Computed values

- monoclinic HfO2 (P21/c), Nb on Hf's site next to a vacancy of O, on the O site with 4 Hf neighbours at a mean 2.20 Å, net spin 0 μB at charge +1 and 1 μB at charge 0: DFT (r2SCAN) (remark: such values missed their lab check) photoluminescence linewidth at 0 K for recombination of a conduction-band electron with the defect in charge state +1 0.47 eV
- β-N4Si3, silicon-site gold (AuSi), total magnetic moment 2 μB for q = +1 and 1 μB for q = 0: hybrid DFT (HSE06) (remark: the spin is unsure; such values missed their lab check) photoluminescence linewidth at 0 K for recombination of a conduction-band electron with the defect in charge state +1 0.53 eV
- 4H-SiC (P63mc), interstitial Rh, net spin 0 μB at charge +3 and 1 μB at charge +2: DFT (r2SCAN) (remark: such values missed their lab check) photoluminescence linewidth at 0 K for recombination of a conduction-band electron with the defect in charge state +3 0.34 eV
- wurtzite GaN (P63mc), Pb on Ga's site, net spin 1 μB at charge 0 and 0 μB at charge -1: HISS (remark: such values missed their lab check) full width at half maximum of the emission band at 0 K for hole capture at charge -1 0.47 eV